lutetium osmium germanide (LuOsGe) [Pnma]; r²SCAN; crystal density 13.57 g cm⁻³; E_compound − E_competing phases 53 meV atom⁻¹; cohesive energy per atom 6.02 eV atom⁻¹; DOS(E_F) 0.81 per eV per atom
intermetallic PtPb [P6/mmm]; r²SCAN; crystal density 14.18 g cm⁻³; E_compound − E_competing phases 225 meV atom⁻¹; cohesive energy per atom 4.33 eV atom⁻¹; DOS(E_F) 0.72 per eV per atom
neodymium rhodium copper germanide (Nd2Rh2CuGe3) [Amm2]; r²SCAN; crystal density 8.47 g cm⁻³; E_compound − E_competing phases -3 meV atom⁻¹; DOS(E_F) 0.44 per eV per atom
Cs2(IO3)I [R3m]; r2SCAN+rVV10; crystal density 4.54 g cm⁻³; E_compound − E_competing phases 115 meV atom⁻¹; cohesive energy per atom 3.04 eV atom⁻¹
actinium nickel indium hydride (Ac2Ni8In2H) [C2], no spin; r²SCAN; crystal density 9.53 g cm⁻³; cohesive energy per atom 4.17 eV atom⁻¹; DOS(E_F) 0.553 per eV per atom
nickel palladium arsenide (NiPdAs) [P-62m]; r²SCAN; crystal density 9.64 g cm⁻³; cohesive energy per atom 4.18 eV atom⁻¹; DOS(E_F) 0.62 per eV per atom [measured: NiPdAs (majakite): density 10.42 g/cm³ (X-ray density)]
lithium cadmium chloride (Li2CdCl4) [Pbam]; r2SCAN+rVV10; crystal density 3.14 g cm⁻³; cohesive energy per atom 3.21 eV atom⁻¹
L10 PtZn [P4/mmm]; r²SCAN; crystal density 15.29 g cm⁻³; cohesive energy per atom 4.21 eV atom⁻¹; DOS(E_F) 0.21 per eV per atom
LaZrGe [I4/mmm]; r2SCAN+rVV10; crystal density 6.51 g cm⁻³; cohesive energy per atom 5.51 eV atom⁻¹; DOS(E_F) 0.612 per eV per atom
intermetallic SrLuPt2 [Pm-3m]; r²SCAN; crystal density 12.26 g cm⁻³; E_compound − E_competing phases 69 meV atom⁻¹; cohesive energy per atom 5.44 eV atom⁻¹; DOS(E_F) 0.44 per eV per atom
HfO8Te3 [Ia-3]; r²SCAN; crystal density 6.25 g cm⁻³; E_compound − E_competing phases -29 meV atom⁻¹; cohesive energy per atom 4.76 eV atom⁻¹
sodium lanthanum titanium oxide (NaLaTi2O6) [Cmcm]; r²SCAN; crystal density 4.82 g cm⁻³; E_compound − E_competing phases 31 meV atom⁻¹; cohesive energy per atom 6.43 eV atom⁻¹
erbium nickel iodide (Er2Ni2I) [Cmmm]; r²SCAN; crystal density 9.10 g cm⁻³; E_compound − E_competing phases 206 meV atom⁻¹; DOS(E_F) 0.54 per eV per atom
neptunium palladium arsenide (NpPd2As2) [I4/mmm]; r²SCAN; crystal density 10.55 g cm⁻³; E_compound − E_competing phases 69 meV atom⁻¹; cohesive energy per atom 4.42 eV atom⁻¹; DOS(E_F) 0.30 per eV per atom
cesium lithium yttrium oxide (Cs3Li2Y5O10) [P3m1]; r²SCAN; crystal density 5.14 g cm⁻³; E_compound − E_competing phases 50 meV atom⁻¹; cohesive energy per atom 5.67 eV atom⁻¹
Lu3Pd4 [R-3]; r²SCAN; crystal density 11.68 g cm⁻³; E_compound − E_competing phases -7 meV atom⁻¹; cohesive energy per atom 5.17 eV atom⁻¹; DOS(E_F) 0.36 per eV per atom
B2K3Nb3O12 [P31m]; r²SCAN; crystal density 3.82 g cm⁻³; E_compound − E_competing phases -12 meV atom⁻¹; cohesive energy per atom 6.16 eV atom⁻¹
PbHfS3 [Pnma]; r2SCAN+rVV10; crystal density 6.81 g cm⁻³; E_compound − E_competing phases -17 meV atom⁻¹; cohesive energy per atom 5.17 eV atom⁻¹ [measured: density 6.84 g/cm³ (orthorhombic, X-ray density)]
B3GdO6 [C2/c]; r²SCAN; crystal density 4.84 g cm⁻³; E_compound − E_competing phases 2 meV atom⁻¹; cohesive energy per atom 6.91 eV atom⁻¹
intermetallic ScRe [Pm-3m]; GGA-PBE; crystal density 11.14 g cm⁻³; cohesive energy per atom 5.77 eV atom⁻¹; DOS(E_F) 1.64 per eV per atom
intermetallic Lu2In [P63/mmc]; GGA-PBE; crystal density 9.72 g cm⁻³; E_compound − E_competing phases -21 meV atom⁻¹; cohesive energy per atom 3.87 eV atom⁻¹; DOS(E_F) 1.08 per eV per atom
barium molybdenum ruthenium phosphide (Ba3Mo4Ru2P6) [I4/mmm]; GGA-PBE; crystal density 6.31 g cm⁻³; E_compound − E_competing phases 36 meV atom⁻¹; cohesive energy per atom 5.12 eV atom⁻¹; DOS(E_F) 0.52 per eV per atom
Pt3B [Cm]; r²SCAN; crystal density 18.21 g cm⁻³; E_compound − E_competing phases 13 meV atom⁻¹; cohesive energy per atom 6.03 eV atom⁻¹; DOS(E_F) 0.35 per eV per atom
LaSbS [I4/mmm]; r2SCAN+rVV10; crystal density 6.16 g cm⁻³; E_compound − E_competing phases 11 meV atom⁻¹; cohesive energy per atom 5.20 eV atom⁻¹; DOS(E_F) 0.10 per eV per atom